First-principles data

Ti-alloyed polar Pca2₁ ZrO<sub>2</sub> with Ti on 3.12% of cation sites, zero external stress, one Zr<sub>31</sub>TiO<sub>64</sub> SQS supercell, one domain, index 1 for the long axis and 3 for the polar axis, pointing along P relative to fluorite by DFT-HSE06 (remark: not checked against measurements) -> piezo coefficient d33 -1.9 pm/V, piezo coefficient d31 -6.6 pm/V, piezo coefficient d32 -2.8 pm/V, piezo coefficient d15 -5.7 pm/V, piezo coefficient d24 7.0 pm/V, clamped-film piezoelectric coefficient d33,f along c -4.16 pm/V
bare Si(100) slab with p(2×2) dimer buckling, surface Si atom (bonded to 3 Si, and to Si of the adsorbate; 0.3 Å below the adsorbate-free surface's top heavy atom) beside reacted trisilylamine (split into H8NSi3 (on Si) and H (on Si)), 0.85 nm⁻² coverage by r²SCAN ΔSCF on r²SCAN+rVV10 geometries (remark: its lab check passed, but had no case like this; other products may be lower) -> Si 2p3/2 core ionization energy (relative to the vacuum level of the surface with no adsorbate, calibrated using one experimental peak) 104.42 eV, Si 2p3/2 binding energy shift relative to the substrate peak 0.18 eV, Si 2p3/2 initial-state shift vs. the substrate line 0.06 eV, relaxation contribution to the Si 2p3/2 chemical shift with respect to the substrate peak 0.12 eV
C5H5 adsorbed on the Al/Ni-terminated NiAl(110) surface, surface cell area 0.94 nm² by rev-vdW-DF2 -> work function for an areal density of 4.3 adsorbates per nm² 3.94 eV, mean atoms-in-molecules (Bader) net charge per adsorbate at 4.3 per square nanometre -0.67 e, work function for an areal density of 5.3 adsorbates per nm² 4.28 eV, mean atoms-in-molecules (Bader) net charge per adsorbate at 5.3 per square nanometre -0.65 e
cubic Al<sub>3</sub>Lu (Pm-3m), point defect V<sub>Al</sub> by DFT-PBEsol (remark: the same calculation in r2SCAN missed its lab check on diffusion in compounds) -> E<sub>m</sub> 0.90 eV, diffusion activation energy Q, E<sub>f</sub> + E<sub>m</sub>, stoichiometric composition at 300 °C 2.26 eV
4H-silicon carbide, (H<sub>i</sub> + N<sub>i</sub>) complex, 4H polytype, charge 0, Cs symmetry, local vibrational mode: the 2nd highest of 8, a bend or wag of H across its bond to C by RPBE at r²SCAN's lattice -> harmonic vibrational wavenumber 1469 1/cm
low-density a-InGaZnO<sub>4</sub> model with ρ = 4.75 g·cm⁻³, O atom (bonded to 2 Ga and 1 Zn at 1.83 to 1.99 Å) (the higher in coupling of 2 such), quenched, defect-free, sample ID 1 by r²SCAN with semicore states (remark: such values missed their lab check; a learned potential made the glass) -> ¹⁷O QCC (C_Q) 4.86 MHz
pristine Mo(110), reaction MoO2Cl2 → MoO2Cl* + Cl* at a full inhibitor layer of ethanol (bound by EtOH → C2H5O* + ½ H2; 5.9 per nm²), 1.54 nm² supercell, gas pressure 10 Pa by transition-state theory on rev-vdW-DF2//r²SCAN+rVV10 (remark: not checked against measurements; from a constrained structure, not a true saddle; the inhibitors move aside, over an unknown barrier; the top may be a constrained point on the way into the layer; with estimated vibrations) -> log10 of the reverse rate constant in s⁻¹ at 400 °C -2.1, base-10 logarithm of the reactive sticking coefficient, 400 °C -1.7
amorphous phase of In-Ga-Zn-O with 2:1:3 cation stoichiometry, Zn atom (neighbours O at 1.86, 1.91 and 1.99 Å; H at 1.71 Å; nearest metal Zn at 2.69 Å; 1.71 Å from the defect) at interstitial H (charge 0; as H on metal; nearest metals Zn at 1.7 Å, Zn at 1.8 Å, Zn at 2.1 Å, Zn at 3.5 Å and Ga at 3.5 Å) by HSE06 on r²SCAN geometries (remark: a learned potential made the glass; the structure isn't a minimum in HSE06; this form is never the stable one in HSE06) -> site-projected s spin magnetisation (PAW sphere) -0.007 electrons, p component of the local spin magnetization in the PAW sphere 0.017 electrons, local d spin magnetization in the PAW sphere 0.043 electrons
m-zirconia, point defect Ni<sub>i</sub> by DD-RSH-CAM (remark: a lower state may be missing; less sure for a partly filled d or f shell; the carriers may be the host's own; a charge may not be stable; this method missed its lab check) -> transition level (2+/4+) above E<sub>v</sub> 0.98 eV, transition level (2+/4+) below E<sub>c</sub> 5.30 eV
Sn(NMe2)4 adsorbed on hydroxylated monoclinic HfO2(-111), with 2.3 terminal OH and 2.3 bridging OH per nm², coverage 0.76 per nm², reacted: SnC8H25N4 (with H from the surface, on Hf and O) by r²SCAN+rVV10 (remark: not checked against measurements; other products may be lower) -> reactive adsorption energy relative to the gas-phase molecule (negative = exothermic) -2.81 eV
atomic N adsorbed on hydroxylated β-Ga2O3(010), with 5.8 terminal OH and 5.8 bridging OH per nm², coverage 0.73 per nm², reacted: NOH (with OH from the surface, on Ga) by ωB97M-V//r²SCAN+rVV10 (remark: not checked against measurements; other products may be lower) -> reactive adsorption energy relative to the gas-phase molecule (negative = exothermic) -1.51 eV
tetragonal titanium aluminide (TiAl) (P4/mmm), L10 structure by DFT-r2SCAN -> Bader charge of Al (on the site beside 4 Al and 8 Ti) -0.74 e, Bader charge of Ti (on the site beside 4 Ti and 8 Al) 0.74 e
amorphous phase of In-Ga-Zn-O with 1:3:6 cation stoichiometry, O atom (bonded to 1 In, 1 Ga and 2 Zn; 3.04 Å from the defect) at interstitial H (charge +1; as a hydroxyl; nearest metals Zn at 2.5 Å, Zn at 2.7 Å, In at 2.7 Å, Zn at 2.7 Å and Ga at 2.8 Å) by DFT-r2SCAN (remark: such values missed their lab check; a learned potential made the glass; includes a lasting rearrangement of the glass; the sign means little, as η is near 1) -> ¹⁷O QCC (C_Q) 2.61 MHz, EFG asymmetry parameter η 0.98
amorphous TiO<sub>2</sub> film surface with an areal OH density of 4.1/nm², MoO2Cl2 adsorbed on a full inhibitor layer of trimethoxy(propyl)silane (bound by Si(nPr)(OMe)3 + H* → SiC5H13O2* + CH4O; 2.0 per nm²), less one molecule per cell,, 1.46 nm² supercell by r²SCAN+rVV10 (remark: one patch of a glass that a learned potential made) -> shortest chlorine–titanium distance, from the molecule to the surface 2.57 Å, shortest molybdenum–oxygen distance, from the molecule to the surface 2.06 Å, elevation of the precursor's Mo above the highest non-hydrogen atom of the undisturbed layer -1.7 Å, Bader net charge of the adsorbate -0.12 e
intralayer B interstitial in free-standing monolayer 2H-MoS<sub>2</sub> by r²SCAN+rVV10 (remark: the same atoms are lower as another defect; such values missed their lab check) -> donor level (0/+) above E<sub>v</sub> 0.95 eV, donor level (0/+) below E<sub>c</sub> 0.82 eV, defect level ε(+1/0) with respect to the vacuum level -5.21 eV, acceptor level (-/0) above E<sub>v</sub> 1.62 eV, acceptor level (-/0) below E<sub>c</sub> 0.15 eV, defect level ε(0/-1) with respect to the vacuum level -4.54 eV
neutral Ti atom interacting with a neutral Ru atom in vacuum, lowest electronic state found, classical scattering, repulsive part of the potential, vs. center-of-mass energy by scalar-relativistic PBE0 (remark: not checked against measurements) -> transport cross-section σ<sub>tr</sub> at E = 100 eV 3.54 Å², transport cross-section σ<sub>tr</sub> at E = 300 eV 2.33 Å², transport cross-section σ<sub>tr</sub> at E = 1000 eV 1.34 Å², transport cross-section σ<sub>tr</sub> at E = 3000 eV 0.684 Å²
CoSi2 (Fm-3m), 0.2 at.% excess Si by PBEsol + transition-state theory with r²SCAN vibrations (remark: the same calculation in r2SCAN missed its lab check on diffusion in compounds; a lower path may exist) -> Arrhenius activation energy of the Si net-transport diffusion coefficient (not the tracer one) at 300 °C 2.55 eV
reaction Mo(CO)2* → Mo(CO)* + CO* on tetragonal MoSi2(112) by non-spin-polarized r²SCAN+rVV10//rev-vdW-DF2 (remark: the same calculation in rev-vdW-DF2 missed its lab check; these minima needn't be the lowest) -> E<sub>a</sub>,fwd (from the adjacent pre-TS minimum) 1.602 eV, E<sub>a</sub>,rev from the local minimum directly following the TS 0.229 eV
SiO2 on Si3N4 (model 2), Si atom (bonded to 4 N at 1.68 to 1.76 Å; 5.5 Å into the amorphous Si3N4 from the interface) in a stack by r²SCAN ΔSCF on HSE06 geometries (remark: atoms' shifts narrowly missed their lab check; one small model of the interface; the frozen core made Si's shifts 12% too large in test molecules) -> core-level shift (CLS) of Si 2p from its mean binding energy at interior sites of the amorphous Si<sub>3</sub>N<sub>4</sub> -0.26 eV
Ru thermal ALD process Ru(PF<sub>3</sub>)<sub>5</sub>/O<sub>3</sub>/H<sub>2</sub> on Ru(0001), doses: 10 Pa for 2 s then 100 Pa for 10 s then 100 Pa for 10 s, with 5 s purges by a mean-field microkinetic model on optB88-vdW//rev-vdW-DF2 (worse than guessing on published processes) (remark: this model missed its lab check; no growth of Ru; that may be false, as this functional puts deposition too far uphill; not yet steady) -> net Ru growth per cycle at 400 °C 0.0068 atoms/nm²
zinc-blende gallium arsenide, (Si<sub>Ga</sub> + V<sub>As</sub>) complex, spin magnetic moments of 1 and 0 μB in charge states +1 and 0, respectively by HISS + one-dimensional multiphonon theory with HSE06 coupling (remark: one charge is never the lowest (negative U); from an extrapolated curve; other routes probably dominate; such values missed their lab check badly, and real capture can be far faster) -> σ<sub>n</sub> (direct multiphonon, 300 K, q = +1) 7.4e-22 cm²
perovskite phase of SrTiO<sub>3</sub>, biaxially strained (001) film, ε = -0.5%, Cm structure, pseudocubic axes a<sub>pc</sub> ≤ b<sub>pc</sub> by DFT-PBEsol (remark: the same calculation in PBEsol on the r2SCAN+rVV10 structure missed its lab check; its symmetry isn't settled) -> ε<sub>∞</sub> along a 6.24, b-axis optical permittivity 6.28, optical permittivity ε<sub>∞</sub> along c 6.13
GaN (space group P6_3mc) doped with 6.1×10²⁰ cm⁻³ of O replacing 1.39% of the N atoms, periodic neutral impurities, r2SCAN lattice of the undoped host, spin-orbit coupling neglected by LAK on r²SCAN geometries (remark: the same calculation in HSE06 missed its lab check) -> calculated bandgap shift of the undoped host with the same number of added electrons and a uniform compensating background -0.010 eV, optical band gap widening (undoped host, same electron concentration, jellium background) 1.041 eV, electron effective mass from the plasma frequency (undoped host in jellium, same n) 0.373 m_e, bare plasma energy of the jellium-doped host at the same electron density 1.50 eV
native oxide of Co metal (wurtzite CoO(0001) model, 5.7 bridging OH groups per nm²), bis(ethylcyclopentadienyl)ruthenium adsorbed, 1.40 nm² supercell, gas pressure 10 Pa by transition-state theory on rev-vdW-DF2//r²SCAN+rVV10 (remark: not checked against measurements; this method nearly closes the oxide's gap) -> log10(θ) at adsorption-desorption equilibrium for the intact molecule, 250 °C, reactions ignored -6.7
Si–C bond cleavage in the SiC or SiCO cluster model Si(OH)<sub>2</sub>F-CH<sub>2</sub>SiH<sub>3</sub> by F⁻ in aqueous solution, 3 additional explicit water molecules, 1 M etchant, associative mechanism by LC-ωPBE-D3(BJ)/SMD//B3LYP-D4 (remark: this method missed its lab check; the change with temperature is unreliable) -> base-10 logarithm of the per-bond Eyring rate in s⁻¹ at 80 °C and an etchant concentration of 1 mol L⁻¹ -12.9
a free-standing (100) film of 6 cation layers cut from polar orthorhombic (Pca21) Hf0.5Zr0.5O2, polar axis c, Hf and Zr in alternate planes, 1×2 cell, bare, doped with 1 La for Hf and 1 interstitial H per 51 Å² cell, dopants in the outermost cation layer at the face with the lower vacuum level before doping by r²SCAN+rVV10 (remark: not checked against measurements; the doped film is only metastable; the k-mesh can miss a band edge) -> ionisation energy (face with the higher vacuum level before doping) 7.59 eV, ionisation energy (face with the lower vacuum level before doping) 6.39 eV, electron affinity (face with the higher vacuum level before doping) 3.44 eV, electron affinity (face with the lower vacuum level before doping) 2.24 eV, calculated band gap E<sub>g</sub> (counting any surface states) 4.15 eV
Al<sub>0.75</sub>Sc<sub>0.25</sub>N (wurtzite), Y content 16.7% of cation sites, (0001) film, 0% epitaxial strain, one Al<sub>28</sub>Sc<sub>12</sub>Y<sub>8</sub>N<sub>48</sub> SQS supercell by r²SCAN+rVV10 -> average Z*<sub>Born</sub>(N) for directions perpendicular to c -2.84 e, mean Z*<sub>∥</sub>(N), parallel to c -2.98 e
amorphous HfO2 on amorphous SiO2, interstitial H (charge +1; 2.1 Å into the amorphous SiO2 from the interface; nearest its centre are H at 0.0 Å, O at 1.0 Å and Si at 2.3 Å) in a stack by PBEsol on HSE06 geometries (remark: atoms' shifts narrowly missed their lab check; one small model of the interface) -> change in initial-state O 1s binding energy caused by the defect at one atom 1.0 Å from its centre 2.57 eV, change in initial-state Si 2p binding energy caused by the defect at one atom 2.3 Å from its centre 1.03 eV, change in initial-state O 1s binding energy caused by the defect at one atom 2.6 Å from its centre 0.48 eV, defect-induced initial-state O 1s binding-energy shift for one atom 2.7 Å from the defect center (lower-valued of 2 site types at that distance) 0.48 eV, initial-state ΔBE(O 1s) due to the defect (single atom, higher ΔBE of 2 site types 2.7 Å from defect center) 0.65 eV, change in initial-state Hf 4f binding energy caused by the defect at one atom 2.9 Å from its centre 0.65 eV
gas-phase dissociative ionization e⁻ + InH2Ph → InHPh + H⁺ + 2 e⁻ by r²SCAN-D4//ωB97X-D3(BJ) (remark: not checked against measurements) -> thermodynamic energy threshold E<sub>thr</sub> at 0 K 16.54 eV
wurtzite Al0.75Sc0.25N with Mg on 8.33% of the cation sites and Si on 8.33% of the cation sites, stress-free, one quasi-random Al28Sc12Si4Mg4N48 cell by DFT-r2SCAN (remark: the same calculation in HSE06 missed its lab check) -> calculated band gap E<sub>g</sub> (counting any defect levels) 3.07 eV
gaseous Si(NH2)(OMe), name: amido(methoxo)silicon by ωB97M-V without VV10//ωB97X-D3(BJ) -> dipole moment μ 0.64 D
amorphous In-Ga-Zn oxide (In:Ga:Zn = 3:1:2), Ga atom (with a share of the trapped electrons; neighbours O at 1.86, 1.88 and 1.97 Å; nearest metal In at 2.61 Å; 4.73 Å from the defect) at interstitial H (charge -1; as a hydroxyl; nearest metals In at 2.3 Å, In at 2.4 Å, In at 2.4 Å, In at 2.8 Å and In at 2.9 Å) by LAK ΔSCF on r²SCAN geometries (remark: not checked against measurements; a learned potential made the glass; it may ionize in a larger cell; metals trap two of the electrons, and in HSE06 such forms are almost never as stable as charge +1; without the cell's charged background, about 0.2 eV higher per unit of positive charge) -> gallium 2p core-level binding energy minus its mean value in the film without defects -0.56 eV